crystal, symmetry, case, functional, remark, result
BaAlSiH, P3m1, -, DFT-r2SCAN, -, stiffness coefficient c11 132 GPa; stiffness coefficient c12 30.6 GPa; stiffness coefficient c13 24.5 GPa; stiffness coefficient c33 74.2 GPa; stiffness coefficient c44 42.5 GPa; stiffness coefficient c14 -16.1 GPa
La2CoCrO6, R-3, at 600 K, r2SCAN+U, -, 50% quantile of the κL-weighted phonon frequency distribution 88 cm⁻¹; 90% quantile of the κL-weighted phonon frequency distribution 372 cm⁻¹
Cu₂ZnGeTe₂S₂, C2, -, DFT-r2SCAN, -, calculated band gap 0.38 eV
GeSiSe3, P-31m, at 600 K, r2SCAN+rVV10, "metallic, and in good metals electrons carry most of the heat; the lattice part leaves out scattering by electrons, so may be too high", κph ∥ a 1.8 W/mK; LTC along the b-axis 1.8 W/mK; lattice thermal conductivity along the c axis 0.57 W/mK
Ba(PF₆)₂, P4̄m2, -, r2SCAN+rVV10 and r2SCAN, -, "centre of the most intense infrared absorption band 802 cm⁻¹; IR intensity of the most intense mode 2109 km/mol; total infrared intensity 4280 km/mol; ωLO,max 952 cm⁻¹"
Cd₄TeSe₂S, I4̄2m, temperature: 300 K, r2SCAN+rVV10, -, median mean free path of heat carriers 160 nm; median group velocity vg of the heat carriers 1.8 km s⁻¹; median relaxation time of heat-carrying phonons 81 ps
SeS, C2, electrons, r2SCAN + spin-orbit coupling, -, highest power factor normalised by the relaxation time at 300 K with a Seebeck coefficient of magnitude no less than 100 microvolts per K 10 ×10¹⁰ W/(m K² s)
AgCu₂VSe₄, P4̄2m, -, DFT-HSE06, -, high-frequency dielectric constant 6.23; n 2.50; optical birefringence 0.124; sub-bandgap reflectance 0.183; electronic polarizability 29.1 Å³ per formula unit
Na₁₀SrSn₁₂, I4̄3m, -, DFT-r2SCAN, -, average phonon frequency of the Na atoms 117 cm⁻¹; average phonon frequency of the Sr atoms 127 cm⁻¹; average phonon frequency of the Sn atoms 94 cm⁻¹
LaYO₂Te, I4mm, temperature: 300 K, DFT-r2SCAN, -, κph ∥ a 6.7 W/mK; LTC along the b-axis 6.7 W/mK; lattice thermal conductivity along the c axis 2.4 W/mK
Ca₃Ni₃PdO₈, R3̄m, -, r2SCAN+U, -, rms displacement of Ca along c at 298 K 0.070 Å; 298 K rms displacement ⟨u_⊥c²⟩^(1/2) of calcium atoms 0.075 Å; rms displacement of Ni along c at 298 K 0.070 Å; 298 K rms displacement ⟨u_⊥c²⟩^(1/2) of nickel atoms 0.066 Å; rms displacement of Pd along c at 298 K 0.055 Å; 298 K rms displacement ⟨u_⊥c²⟩^(1/2) of palladium atoms 0.052 Å
NiPS₄, P1̄, -, r2SCAN+rVV10, without LO-TO splitting, top zone-centre optical mode 611 cm⁻¹
NbSbF₁₀, P1̄, -, r2SCAN+rVV10, -, largest phonon frequency in the Brillouin zone 780 cm⁻¹; highest LO phonon frequency at Γ 780 cm⁻¹; mean vibrational frequency 312 cm⁻¹; first-moment Debye temperature 599 K; largest gap in the phonon spectrum 160 cm⁻¹; zero-point energy 58.1 meV/atom
TbNbO4, C2/c, at 600 K, DFT-r2SCAN, -, κph ∥ a 2.8 W/mK; LTC along the b-axis 2.3 W/mK; lattice thermal conductivity along the c axis 2.9 W/mK
BaCuCrSe3, P21/m, at 300 K, DFT-r2SCAN, -, κph ∥ a 1.6 W/mK; LTC along the b-axis 3.1 W/mK; lattice thermal conductivity along the c axis 1.9 W/mK
SrYAgTe₂Se, Cmcm, -, r2SCAN+rVV10, -, "rms vibrational amplitude of Ag in the a direction at 298 K 0.136 Å; RMS atomic displacement (Ag, b axis, 298 K) 0.126 Å; rms displacement of Ag along c at 298 K 0.123 Å; rms vibrational amplitude of Sr in the a direction at 298 K 0.105 Å; RMS atomic displacement (Sr, b axis, 298 K) 0.117 Å; rms displacement of Sr along c at 298 K 0.127 Å"